crystal & system & theory & remark & net spin within the atom's Voronoi cell [electrons] \\
\hline
Si & substitutional In atom (In_{Si}), charge 0, spin 1/2, about Cs symmetry, nucleus: Si with 4 Si at 2.35 to 2.36 Å, 3.71 Å from the atom with the most spin, mean of 2 alike & PBEsol on HSE06 geometries & the cell is far too small for this state & 0.021 \\